Relaxed structures from a DFT study of the reaction In-O-H* + AlMe3 → In-O-AlMe2* + CH4 (next cycle's ligand exchange; following O-H* + InMe3 → O-InMe2* + CH4 and then O-InMe2* + H2O → O-InMe(OH)* + CH4 and then O-InMe(OH)* + H2O → O-In(OH)2* + CH4; the grafted In is bonded to one O and one OH of the surface) on α-cristobalite SiO2(101) with 4.9 single silanols per nm²

They can include metastable forms, forms that only their symmetry keeps from distorting, and reference structures, such as a clean host or a free molecule. Many lattices were held, and may come from another functional. Learned potentials proposed many of the starting structures, and made any amorphous part.

A slab (17 H, 1 In, 66 O and 32 Si atoms), relaxed in r2SCAN+rVV10 with the first 40 atoms held:
116
Lattice="12.8567 0 0 -2.0524 12.6918 0 0 0 27.5" pbc="T T F"
H 7.08 2.814 6
H 3.353 5.987 6
H -0.375 9.16 6
H 8.755 12.333 6
H 1.73 0.184 6.474
H 10.859 3.357 6.474
H 7.132 6.53 6.474
H 3.405 9.703 6.474
O 5.86 1.102 7.332
O 2.133 4.275 7.332
O 11.262 7.448 7.332
O 7.535 10.621 7.332
Si 6.589 2.542 7.355
Si 2.862 5.715 7.355
Si -0.866 8.888 7.355
Si 8.264 12.061 7.355
Si 2.254 0.294 7.843
O 9.266 0.518 7.774
Si 11.383 3.467 7.843
O 5.539 3.691 7.774
Si 7.656 6.64 7.843
O 1.812 6.864 7.774
Si 3.929 9.813 7.843
O 10.942 10.037 7.774
O 0 2.816 7.898
O 9.129 5.989 7.898
O 5.402 9.162 7.898
O 1.675 12.335 7.898
Si 5.232 0.017 8.345
O 2.383 1.84 8.29
Si 1.505 3.19 8.345
O 11.512 5.013 8.29
Si 10.634 6.363 8.345
O 7.785 8.186 8.29
Si 6.907 9.536 8.345
O 4.058 11.358 8.29
O 7.806 2.577 8.414
O 4.078 5.75 8.414
O 0.351 8.923 8.414
O 9.48 12.096 8.414
Si 9.109 1.721 8.85
Si 1.646 8.064 8.85
Si 10.775 11.237 8.847
O 10.409 2.677 8.867
Si 5.378 4.897 8.862
O 6.684 5.845 8.864
O 2.955 9.015 8.868
O -0.774 12.188 8.867
O 5.255 0.628 9.849
O 1.547 3.823 9.827
O 10.654 7.006 9.824
O 6.982 10.142 9.835
O 1.407 7.471 10.332
O 10.512 10.657 10.325
O 8.936 1.146 10.353
O 5.182 4.382 10.385
O 0.113 2.125 11.223
O 9.233 5.312 11.232
O 5.523 8.439 11.223
O 1.73 11.635 11.215
Si 4.574 0.347 11.288
Si 0.894 3.546 11.272
Si 10.003 6.739 11.271
Si 6.323 9.842 11.267
O -0.137 4.741 11.615
O 8.973 7.927 11.637
O 5.296 11.066 11.558
O 3.615 1.572 11.694
Si 11.056 10.831 11.838
Si 9.435 1.356 11.881
Si 5.653 4.562 11.929
Si 1.907 7.664 11.857
O -0.349 10.143 11.943
O 3.381 7.031 12.032
O 10.901 0.749 12.142
O 7.134 3.952 12.127
O 2.045 9.224 12.248
O -1.631 12.39 12.227
O 9.498 2.91 12.294
Si 1.155 10.585 12.332
O 5.75 0.278 12.43
Si 12.466 1.085 12.367
O 2.045 3.55 12.403
Si 8.682 4.304 12.381
O 5.738 6.108 12.411
O 11.172 6.74 12.386
Si 4.888 7.487 12.383
O 7.435 9.87 12.438
Si 5.094 12.207 12.663
O 8.373 0.535 12.807
Si 3.37 2.717 12.827
Si -0.375 5.87 12.753
O 0.894 6.872 12.841
Si 8.794 9.047 12.803
O 10.02 10.095 12.83
O 4.637 3.724 12.864
O -0.142 1.757 13.831
O 8.875 4.997 13.842
O 5.017 8.354 13.751
O 1.254 11.238 13.781
H 5.269 10.511 14.15
O 4.869 11.403 14.119
H 0.763 1.699 14.174
H 9.784 5.063 14.168
O -0.721 5.156 14.176
O 3.018 2.091 14.269
H -0.374 4.267 14.318
H 8.356 7.472 14.321
O 8.692 8.374 14.266
H 4.311 8.478 14.424
H 3.653 1.541 14.785
In 2.821 11.291 15.028
O 3.38 9.445 15.638
O 4.662 0.455 15.755
H 2.645 8.94 16.001
H 5.398 0.795 16.273

A slab (1 Al, 3 C, 26 H, 1 In, 66 O and 32 Si atoms), relaxed in r2SCAN+rVV10 with the first 40 atoms held:
129
Lattice="12.8567 0 0 -2.0524 12.6918 0 0 0 27.5" pbc="T T F"
H 7.08 2.814 6
H 3.353 5.987 6
H -0.375 9.16 6
H 8.755 12.333 6
H 1.73 0.184 6.474
H 10.859 3.357 6.474
H 7.132 6.53 6.474
H 3.405 9.703 6.474
O 5.86 1.102 7.332
O 2.133 4.275 7.332
O 11.262 7.448 7.332
O 7.535 10.621 7.332
Si 6.589 2.542 7.355
Si 2.862 5.715 7.355
Si -0.866 8.888 7.355
Si 8.264 12.061 7.355
Si 2.254 0.294 7.843
O 9.266 0.518 7.774
Si 11.383 3.467 7.843
O 5.539 3.691 7.774
Si 7.656 6.64 7.843
O 1.812 6.864 7.774
Si 3.929 9.813 7.843
O 10.942 10.037 7.774
O 0 2.816 7.898
O 9.129 5.989 7.898
O 5.402 9.162 7.898
O 1.675 12.335 7.898
Si 5.232 0.017 8.345
O 2.383 1.84 8.29
Si 1.505 3.19 8.345
O 11.512 5.013 8.29
Si 10.634 6.363 8.345
O 7.785 8.186 8.29
Si 6.907 9.536 8.345
O 4.058 11.358 8.29
O 7.806 2.577 8.414
O 4.078 5.75 8.414
O 0.351 8.923 8.414
O 9.48 12.096 8.414
Si 9.109 1.721 8.848
O 10.409 2.678 8.868
Si 5.377 4.892 8.852
O 6.681 5.847 8.867
Si 1.651 8.064 8.854
O 2.954 9.021 8.867
Si 10.778 11.237 8.851
O -0.773 12.192 8.867
O 5.25 0.656 9.832
O 1.54 3.843 9.818
O 10.642 7 9.83
O 6.922 10.161 9.835
O 8.946 1.134 10.348
O 5.179 4.296 10.34
O 1.464 7.477 10.348
O 10.556 10.664 10.343
O 0.12 2.157 11.228
Si 4.587 0.404 11.281
Si 0.882 3.586 11.263
O 9.206 5.374 11.301
Si 10.004 6.783 11.296
O 5.495 8.512 11.318
Si 6.301 9.909 11.298
O 1.795 11.663 11.257
O -0.149 4.778 11.608
O 9.004 8.001 11.646
O 5.284 11.13 11.648
O 3.579 1.604 11.658
Si 9.468 1.377 11.863
Si 5.695 4.5 11.862
Si 1.968 7.67 11.877
Si -1.745 10.855 11.853
O -0.285 10.192 11.988
O 10.924 0.743 12.128
O 7.159 3.85 12.068
O 3.435 7.035 12.098
O 9.574 2.94 12.225
O 5.833 6.062 12.229
O -1.595 12.421 12.228
O 2.102 9.233 12.264
O 5.78 0.441 12.397
Si 12.482 1.104 12.363
O 2.045 3.613 12.386
Si 8.682 4.283 12.382
O 11.188 6.783 12.399
Si 4.976 7.419 12.412
O 7.47 9.971 12.41
Si 1.235 10.603 12.369
Si 5.083 12.324 12.7
O 8.403 0.61 12.827
Si 3.361 2.762 12.78
O 4.659 3.727 12.839
Si -0.359 5.906 12.757
O 0.922 6.892 12.84
Si 8.806 9.128 12.802
O 10.081 10.117 12.856
O -0.145 1.777 13.831
O 1.367 11.246 13.822
O 8.779 4.865 13.891
O 5.279 7.957 13.901
H 0.766 1.747 14.162
O 3.004 2.133 14.23
H 9.649 5.135 14.209
O -0.676 5.189 14.183
O 4.779 11.688 14.21
H -0.385 4.276 14.287
O 8.624 8.483 14.273
H 7.78 8.039 14.426
H 4.676 8.53 14.44
H 5.33 10.954 14.52
H 3.675 1.603 14.696
In 2.743 11.198 15.269
H 5.815 1.086 15.426
O 3.946 9.56 15.526
O 4.973 0.68 15.662
H 3.78 9.065 16.334
H 0.391 11.568 16.844
H 1.382 10.139 17.081
C 1.391 11.236 17.136
H 2.26 1.645 17.268
Al 4.524 0.452 17.427
C 3.092 1.643 17.98
H 4.677 11.929 18.036
H 3.441 2.679 18.059
H 1.501 11.38 18.223
C 6.144 0.068 18.448
H 6.818 0.932 18.488
H 2.681 1.374 18.96
H 3.868 12.498 19.489

A slab (1 Al, 3 C, 26 H, 1 In, 66 O and 32 Si atoms), relaxed in r2SCAN+rVV10 with the first 40 atoms held:
129
Lattice="12.8567 0 0 -2.0524 12.6918 0 0 0 27.5" pbc="T T F"
H 7.08 2.814 6
H 3.353 5.987 6
H -0.375 9.16 6
H 8.755 12.333 6
H 1.73 0.184 6.474
H 10.859 3.357 6.474
H 7.132 6.53 6.474
H 3.405 9.703 6.474
O 5.86 1.102 7.332
O 2.133 4.275 7.332
O 11.262 7.448 7.332
O 7.535 10.621 7.332
Si 6.589 2.542 7.355
Si 2.862 5.715 7.355
Si -0.866 8.888 7.355
Si 8.264 12.061 7.355
Si 2.254 0.294 7.843
O 9.266 0.518 7.774
Si 11.383 3.467 7.843
O 5.539 3.691 7.774
Si 7.656 6.64 7.843
O 1.812 6.864 7.774
Si 3.929 9.813 7.843
O 10.942 10.037 7.774
O 0 2.816 7.898
O 9.129 5.989 7.898
O 5.402 9.162 7.898
O 1.675 12.335 7.898
Si 5.232 0.017 8.345
O 2.383 1.84 8.29
Si 1.505 3.19 8.345
O 11.512 5.013 8.29
Si 10.634 6.363 8.345
O 7.785 8.186 8.29
Si 6.907 9.536 8.345
O 4.058 11.358 8.29
O 7.806 2.577 8.414
O 4.078 5.75 8.414
O 0.351 8.923 8.414
O 9.48 12.096 8.414
Si 9.103 1.719 8.843
Si 10.776 11.239 8.849
O 10.409 2.672 8.865
Si 5.378 4.891 8.855
O 6.681 5.846 8.867
Si 1.648 8.068 8.859
O 2.958 9.013 8.866
O -0.773 12.19 8.868
O 5.36 0.654 9.811
O 1.566 3.789 9.849
O 10.664 7 9.828
O 6.88 10.152 9.846
O 8.891 1.12 10.323
O 10.531 10.684 10.344
O 5.183 4.304 10.351
O 1.421 7.539 10.371
O 1.921 11.557 11.144
Si 4.704 0.303 11.228
O 9.261 5.307 11.248
O 0.118 2.107 11.253
Si 0.939 3.499 11.304
Si 10.039 6.726 11.289
Si 6.324 9.88 11.343
O 5.569 8.447 11.352
O 3.599 1.464 11.501
O -0.044 4.71 11.69
O 9.028 7.917 11.676
Si 9.441 1.325 11.826
Si -1.737 10.831 11.842
O 5.298 11.05 11.803
Si 5.713 4.455 11.876
Si 1.951 7.69 11.897
O -0.252 10.215 11.885
O 10.895 0.634 11.983
O 7.195 3.844 12.045
O 3.42 7.042 12.009
O 9.616 2.887 12.191
Si 12.411 1.047 12.336
Si 8.733 4.236 12.348
O 5.768 5.996 12.333
Si 1.251 10.636 12.313
O -1.625 12.382 12.312
O 5.818 0.387 12.389
O 2.109 3.408 12.437
O 11.229 6.707 12.385
Si 4.947 7.389 12.422
O 2.063 9.229 12.397
O 7.551 9.926 12.392
Si 3.463 2.567 12.661
O 8.411 0.606 12.828
O 4.705 3.57 12.808
Si -0.316 5.864 12.794
Si 8.854 9.067 12.811
O 0.943 6.875 12.87
O 10.157 10.025 12.852
Si 5.109 12.277 12.851
O 1.308 11.483 13.682
H 3.249 0.629 13.787
O 12.559 1.805 13.778
O 8.846 4.843 13.845
O 5.11 7.941 13.928
O 3.356 1.595 14.031
H 9.724 5.057 14.185
O -0.642 5.172 14.231
H -0.371 4.252 14.33
O 8.705 8.451 14.299
H 4.476 8.605 14.285
O 4.938 11.835 14.392
H 7.89 7.975 14.492
H 12.486 1.279 14.579
H 4.529 10.959 14.656
O 3.609 9.789 15.236
H 5.664 0.045 15.457
In 1.825 10.842 15.587
H 5.728 3.278 15.683
O 4.797 0.082 15.909
Al 3.804 1.591 15.892
H 4.199 4.123 15.861
H 1.553 0.339 16.1
H 3.974 9.47 16.069
C 4.765 3.249 16.205
C 2.088 1.087 16.703
H 1.425 1.959 16.771
H -0.562 10.435 16.781
H 0.473 9.01 17.04
C 0.443 10.099 17.034
H 4.972 3.41 17.269
H 2.164 0.676 17.715
H 0.715 10.48 18.018

A slab (1 Al, 3 C, 26 H, 1 In, 66 O and 32 Si atoms), relaxed in r2SCAN+rVV10 with the first 40 atoms held:
129
Lattice="12.8567 0 0 -2.0524 12.6918 0 0 0 27.5" pbc="T T F"
H 7.08 2.814 6
H 3.353 5.987 6
H -0.375 9.16 6
H 8.755 12.333 6
H 1.73 0.184 6.474
H 10.859 3.357 6.474
H 7.132 6.53 6.474
H 3.405 9.703 6.474
O 5.86 1.102 7.332
O 2.133 4.275 7.332
O 11.262 7.448 7.332
O 7.535 10.621 7.332
Si 6.589 2.542 7.355
Si 2.862 5.715 7.355
Si -0.866 8.888 7.355
Si 8.264 12.061 7.355
Si 2.254 0.294 7.843
O 9.266 0.518 7.774
Si 11.383 3.467 7.843
O 5.539 3.691 7.774
Si 7.656 6.64 7.843
O 1.812 6.864 7.774
Si 3.929 9.813 7.843
O 10.942 10.037 7.774
O 0 2.816 7.898
O 9.129 5.989 7.898
O 5.402 9.162 7.898
O 1.675 12.335 7.898
Si 5.232 0.017 8.345
O 2.383 1.84 8.29
Si 1.505 3.19 8.345
O 11.512 5.013 8.29
Si 10.634 6.363 8.345
O 7.785 8.186 8.29
Si 6.907 9.536 8.345
O 4.058 11.358 8.29
O 7.806 2.577 8.414
O 4.078 5.75 8.414
O 0.351 8.923 8.414
O 9.48 12.096 8.414
Si 9.104 1.72 8.843
Si 10.776 11.24 8.849
O 10.41 2.672 8.866
Si 5.378 4.891 8.854
O 6.681 5.846 8.868
Si 1.648 8.068 8.859
O 2.958 9.013 8.867
O -0.772 12.19 8.869
O 5.356 0.651 9.813
O 1.57 3.786 9.849
O 10.663 6.998 9.829
O 6.877 10.152 9.846
O 8.891 1.12 10.322
O 10.529 10.687 10.344
O 5.186 4.307 10.352
O 1.418 7.54 10.371
O 1.915 11.554 11.15
Si 4.698 0.3 11.23
O 0.113 2.106 11.252
Si 0.935 3.498 11.301
O 9.257 5.308 11.25
Si 10.037 6.725 11.291
Si 6.321 9.88 11.343
O 5.567 8.446 11.355
O 3.593 1.463 11.501
O -0.048 4.711 11.676
O 9.027 7.917 11.678
Si 9.437 1.325 11.828
Si -1.741 10.832 11.843
O 5.294 11.049 11.803
Si 5.711 4.457 11.878
Si 1.946 7.687 11.897
O -0.257 10.214 11.888
O 10.89 0.633 11.989
O 3.417 7.042 12.006
O 7.192 3.847 12.056
O 9.611 2.887 12.192
Si 12.407 1.048 12.338
O 5.764 5.997 12.341
Si 1.246 10.633 12.319
O -1.628 12.383 12.314
O 5.811 0.384 12.391
O 2.101 3.406 12.437
Si 8.732 4.237 12.352
O 11.226 6.704 12.387
Si 4.942 7.39 12.424
O 2.056 9.225 12.401
O 7.548 9.928 12.39
Si 3.458 2.568 12.658
O 8.403 0.607 12.826
O 4.699 3.571 12.805
Si -0.318 5.857 12.789
Si 8.851 9.068 12.812
O 0.941 6.867 12.869
O 10.152 10.028 12.855
Si 5.104 12.276 12.851
O 1.301 11.479 13.687
H 3.243 0.636 13.793
O 12.558 1.808 13.778
O 8.854 4.842 13.849
O 5.099 7.945 13.929
O 3.355 1.602 14.031
O -0.642 5.147 14.218
H 9.735 5.055 14.181
H -0.38 4.222 14.3
O 8.696 8.456 14.299
H 4.464 8.608 14.285
O 4.935 11.834 14.392
H 7.885 7.972 14.488
H 12.505 1.278 14.579
H 4.526 10.959 14.657
O 3.603 9.791 15.241
H 5.662 0.053 15.463
H 5.795 3.257 15.629
In 1.825 10.851 15.594
H 4.29 4.14 15.823
O 4.793 0.094 15.911
Al 3.829 1.621 15.887
H 3.967 9.472 16.075
H 1.591 0.358 16.239
C 4.84 3.256 16.167
H 1.428 2.065 16.628
H -0.315 9.537 16.58
C 2.102 1.203 16.721
C 0.47 10.116 17.067
H 5.068 3.421 17.226
H 0.027 10.956 17.601
H 2.156 0.968 17.79
H 1.01 9.478 17.766

A slab (1 Al, 3 C, 26 H, 1 In, 66 O and 32 Si atoms), relaxed in r2SCAN+rVV10 with the first 40 atoms held:
129
Lattice="12.8567 0 0 -2.0524 12.6918 0 0 0 27.5" pbc="T T F"
H 7.08 2.814 6
H 3.353 5.987 6
H -0.375 9.16 6
H 8.755 12.333 6
H 1.73 0.184 6.474
H 10.859 3.357 6.474
H 7.132 6.53 6.474
H 3.405 9.703 6.474
O 5.86 1.102 7.332
O 2.133 4.275 7.332
O 11.262 7.448 7.332
O 7.535 10.621 7.332
Si 6.589 2.542 7.355
Si 2.862 5.715 7.355
Si -0.866 8.888 7.355
Si 8.264 12.061 7.355
Si 2.254 0.294 7.843
O 9.266 0.518 7.774
Si 11.383 3.467 7.843
O 5.539 3.691 7.774
Si 7.656 6.64 7.843
O 1.812 6.864 7.774
Si 3.929 9.813 7.843
O 10.942 10.037 7.774
O 0 2.816 7.898
O 9.129 5.989 7.898
O 5.402 9.162 7.898
O 1.675 12.335 7.898
Si 5.232 0.017 8.345
O 2.383 1.84 8.29
Si 1.505 3.19 8.345
O 11.512 5.013 8.29
Si 10.634 6.363 8.345
O 7.785 8.186 8.29
Si 6.907 9.536 8.345
O 4.058 11.358 8.29
O 7.806 2.577 8.414
O 4.078 5.75 8.414
O 0.351 8.923 8.414
O 9.48 12.096 8.414
Si 9.103 1.72 8.845
O 10.409 2.671 8.867
Si 5.377 4.893 8.861
O 6.683 5.845 8.866
Si 1.648 8.067 8.859
O 2.958 9.014 8.866
Si 10.777 11.241 8.851
O -0.772 12.191 8.867
O 5.338 0.659 9.815
O 1.552 3.79 9.846
O 10.64 6.997 9.831
O 6.933 10.14 9.842
O 8.878 1.126 10.329
O 5.177 4.341 10.371
O 1.422 7.533 10.368
O 10.54 10.7 10.351
O 1.82 11.593 11.096
Si 4.623 0.326 11.209
O 0.049 2.148 11.247
Si 0.894 3.528 11.294
O 9.227 5.314 11.263
Si 10.003 6.737 11.291
O 5.548 8.42 11.289
Si 6.31 9.846 11.297
O 3.572 1.518 11.504
O -0.071 4.766 11.649
O 5.267 11.045 11.644
O 8.99 7.937 11.669
Si 9.403 1.325 11.844
Si 5.663 4.495 11.914
Si 1.917 7.719 11.903
Si 11.079 10.875 11.868
O 10.859 0.661 12.025
O -0.301 10.247 11.981
O 7.145 3.892 12.104
O 3.382 7.072 12.071
O 9.529 2.881 12.236
O 2.045 9.272 12.344
Si 1.222 10.671 12.313
O -1.656 12.43 12.319
O 5.748 0.342 12.385
Si 12.377 1.095 12.364
O 2.052 3.444 12.435
Si 8.691 4.261 12.381
O 5.715 6.034 12.393
O 11.186 6.735 12.389
Si 4.912 7.441 12.432
O 7.467 9.909 12.423
Si 3.401 2.601 12.689
Si 5.056 12.233 12.706
O 8.359 0.54 12.81
O 4.644 3.608 12.826
Si -0.351 5.892 12.782
Si 8.809 9.078 12.814
O 10.072 10.084 12.845
O 0.892 6.923 12.871
O 1.381 11.535 13.659
H 3.189 0.664 13.79
O 12.514 1.859 13.793
O 8.854 4.888 13.864
O 5.117 8.166 13.859
O 3.252 1.63 14.035
H 9.749 5.054 14.19
O -0.679 5.169 14.201
O 4.769 11.544 14.194
H -0.397 4.251 14.3
O 8.691 8.467 14.303
H 4.381 8.52 14.42
H 5.267 10.735 14.388
H 7.949 7.884 14.493
H -0.011 1.39 14.571
In 2.725 11.347 15.24
O 3.396 9.452 15.438
H 1.183 0.277 15.745
H 0.392 9.704 15.72
Al 3.391 1.608 16.004
H 4.996 3.619 15.987
H 3.326 4.186 15.996
H 2.892 8.924 16.064
O 4.543 0.321 16.209
H 0.842 1.941 16.307
C 1.524 1.085 16.411
C 4.002 3.421 16.402
C 0.269 9.969 16.773
H -0.792 9.902 17.014
H 0.595 10.995 16.966
H 1.376 0.71 17.43
H 0.824 9.276 17.406
H 4.066 3.607 17.48

A slab (1 Al, 3 C, 26 H, 1 In, 66 O and 32 Si atoms), relaxed in r2SCAN+rVV10 with the first 40 atoms held:
129
Lattice="12.8567 0 0 -2.0524 12.6918 0 0 0 27.5" pbc="T T F"
H 7.08 2.814 6
H 3.353 5.987 6
H -0.375 9.16 6
H 8.755 12.333 6
H 1.73 0.184 6.474
H 10.859 3.357 6.474
H 7.132 6.53 6.474
H 3.405 9.703 6.474
O 5.86 1.102 7.332
O 2.133 4.275 7.332
O 11.262 7.448 7.332
O 7.535 10.621 7.332
Si 6.589 2.542 7.355
Si 2.862 5.715 7.355
Si -0.866 8.888 7.355
Si 8.264 12.061 7.355
Si 2.254 0.294 7.843
O 9.266 0.518 7.774
Si 11.383 3.467 7.843
O 5.539 3.691 7.774
Si 7.656 6.64 7.843
O 1.812 6.864 7.774
Si 3.929 9.813 7.843
O 10.942 10.037 7.774
O 0 2.816 7.898
O 9.129 5.989 7.898
O 5.402 9.162 7.898
O 1.675 12.335 7.898
Si 5.232 0.017 8.345
O 2.383 1.84 8.29
Si 1.505 3.19 8.345
O 11.512 5.013 8.29
Si 10.634 6.363 8.345
O 7.785 8.186 8.29
Si 6.907 9.536 8.345
O 4.058 11.358 8.29
O 7.806 2.577 8.414
O 4.078 5.75 8.414
O 0.351 8.923 8.414
O 9.48 12.096 8.414
Si 9.11 1.721 8.849
O 10.408 2.68 8.866
Si 5.378 4.892 8.853
O 6.678 5.851 8.865
Si 1.65 8.065 8.853
O 2.955 9.019 8.866
Si 10.777 11.236 8.852
O -0.774 12.19 8.867
O 5.228 0.649 9.833
O 1.532 3.841 9.818
O 10.663 7.016 9.819
O 6.912 10.173 9.832
O 5.201 4.306 10.348
O 1.463 7.472 10.344
O 10.538 10.652 10.337
O 8.955 1.14 10.352
O 0.132 2.142 11.24
O 9.188 5.359 11.212
Si 4.561 0.419 11.288
Si 0.88 3.58 11.266
Si 9.988 6.766 11.255
O 5.462 8.537 11.286
Si 6.268 9.941 11.286
O 1.761 11.681 11.291
O 3.568 1.636 11.648
O -0.172 4.765 11.595
O 8.968 7.972 11.595
O 5.268 11.158 11.656
Si 9.466 1.387 11.871
Si 5.683 4.515 11.881
Si 1.929 7.685 11.881
Si 11.084 10.829 11.854
O -0.313 10.172 11.989
O 7.16 3.91 12.132
O 3.403 7.059 12.131
O 10.921 0.764 12.155
O 9.566 2.954 12.227
O 5.807 6.092 12.235
O -1.632 12.39 12.238
O 2.068 9.242 12.261
O 5.768 0.47 12.384
Si 12.488 1.097 12.383
O 2.039 3.637 12.387
Si 8.703 4.313 12.357
O 11.141 6.765 12.389
Si 4.942 7.443 12.368
O 7.435 9.962 12.407
Si 1.198 10.613 12.4
Si -0.394 5.894 12.738
Si 5.058 12.354 12.716
O 8.395 0.625 12.826
Si 3.346 2.768 12.804
O 4.643 3.749 12.845
O 0.881 6.884 12.82
Si 8.757 9.088 12.75
O 10.039 10.066 12.838
O -0.106 1.758 13.847
O 8.938 4.989 13.823
O 5.154 8.074 13.872
O 1.299 11.22 13.858
H 9.851 4.954 14.148
H 0.816 1.74 14.157
O 2.99 2.135 14.235
O -0.761 5.179 14.157
H 6.073 8.075 14.183
O 8.38 8.367 14.165
O 4.748 11.737 14.223
H -0.323 4.345 14.361
H 8.797 7.519 14.355
H 5.352 11.077 14.583
H 3.687 1.634 14.763
H 4.095 9.075 14.982
H 0.721 8.302 15.324
H 5.659 1.17 15.398
In 2.619 11.481 15.359
O 4.788 0.813 15.595
H 1.703 6.912 15.749
O 3.736 9.644 15.69
C 1.256 7.828 16.155
H 0.5 7.506 16.88
Al 2.593 9.008 16.944
H 0.769 11.673 17.022
C 1.577 10.992 17.323
H 0.989 10.155 17.734
H 2.104 11.467 18.152
H 4.071 7.797 18.642
C 3.44 8.693 18.669
H 4.082 9.521 18.986
H 2.706 8.53 19.466

A slab (1 Al, 3 C, 26 H, 1 In, 66 O and 32 Si atoms), relaxed in r2SCAN+rVV10 with the first 40 atoms held:
129
Lattice="12.8567 0 0 -2.0524 12.6918 0 0 0 27.5" pbc="T T F"
H 7.08 2.814 6
H 3.353 5.987 6
H -0.375 9.16 6
H 8.755 12.333 6
H 1.73 0.184 6.474
H 10.859 3.357 6.474
H 7.132 6.53 6.474
H 3.405 9.703 6.474
O 5.86 1.102 7.332
O 2.133 4.275 7.332
O 11.262 7.448 7.332
O 7.535 10.621 7.332
Si 6.589 2.542 7.355
Si 2.862 5.715 7.355
Si -0.866 8.888 7.355
Si 8.264 12.061 7.355
Si 2.254 0.294 7.843
O 9.266 0.518 7.774
Si 11.383 3.467 7.843
O 5.539 3.691 7.774
Si 7.656 6.64 7.843
O 1.812 6.864 7.774
Si 3.929 9.813 7.843
O 10.942 10.037 7.774
O 0 2.816 7.898
O 9.129 5.989 7.898
O 5.402 9.162 7.898
O 1.675 12.335 7.898
Si 5.232 0.017 8.345
O 2.383 1.84 8.29
Si 1.505 3.19 8.345
O 11.512 5.013 8.29
Si 10.634 6.363 8.345
O 7.785 8.186 8.29
Si 6.907 9.536 8.345
O 4.058 11.358 8.29
O 7.806 2.577 8.414
O 4.078 5.75 8.414
O 0.351 8.923 8.414
O 9.48 12.096 8.414
Si 9.11 1.721 8.851
O 10.408 2.679 8.866
Si 5.378 4.892 8.852
O 6.678 5.852 8.865
Si 1.65 8.065 8.853
O 2.955 9.019 8.866
Si 10.777 11.236 8.853
O -0.775 12.19 8.867
O 5.225 0.648 9.834
O 1.529 3.839 9.819
O 10.662 7.015 9.819
O 6.92 10.173 9.831
O 5.199 4.305 10.346
O 1.464 7.474 10.345
O 10.54 10.653 10.339
O 8.951 1.147 10.356
O 0.109 2.151 11.24
O 9.179 5.361 11.212
Si 4.546 0.421 11.285
Si 0.867 3.585 11.263
Si 9.981 6.768 11.253
O 5.439 8.55 11.272
Si 6.257 9.949 11.277
O 1.726 11.692 11.277
O 3.565 1.65 11.642
O -0.179 4.777 11.584
O 8.961 7.976 11.586
O 5.266 11.175 11.629
Si 9.445 1.391 11.881
Si 5.672 4.526 11.879
Si 1.919 7.695 11.884
Si 11.068 10.837 11.861
O -0.331 10.182 12.022
O 7.147 3.922 12.14
O 3.392 7.074 12.148
O 10.902 0.773 12.174
O 9.547 2.959 12.24
O 5.799 6.106 12.217
O -1.653 12.4 12.241
O 2.053 9.255 12.255
O 5.741 0.45 12.391
Si 12.469 1.108 12.386
O 2.021 3.637 12.389
Si 8.69 4.321 12.362
O 11.13 6.769 12.392
Si 4.936 7.455 12.359
O 7.412 9.955 12.411
Si 1.186 10.627 12.4
Si -0.402 5.899 12.735
Si 8.741 9.086 12.745
Si 5.04 12.349 12.715
O 8.37 0.628 12.83
Si 3.338 2.779 12.799
O 4.621 3.775 12.841
O 0.869 6.894 12.821
O 10.013 10.075 12.837
O -0.113 1.773 13.848
O 8.929 5.011 13.822
O 5.171 8.086 13.862
O 1.318 11.248 13.851
H 0.812 1.754 14.149
H 9.842 4.969 14.147
O -0.759 5.17 14.149
O 2.985 2.143 14.232
H 6.094 8.078 14.164
O 8.371 8.349 14.154
O 4.747 11.659 14.196
H -0.348 4.314 14.32
H 8.768 7.484 14.316
H 5.332 10.944 14.475
H 3.691 1.639 14.742
H 4.066 9.003 14.968
H 0.531 8.531 15.318
In 2.663 11.466 15.329
O 4.841 0.806 15.473
H 1.319 7.021 15.741
O 3.664 9.571 15.654
C 1.009 7.992 16.145
H 5.122 1.15 16.325
H 0.228 7.782 16.885
Al 2.502 8.988 16.911
H 0.863 11.694 17.078
C 1.692 11.036 17.369
H 1.145 10.246 17.91
H 2.283 11.562 18.123
H 3.965 7.573 18.456
C 3.378 8.491 18.58
H 4.07 9.259 18.946
H 2.661 8.293 19.385
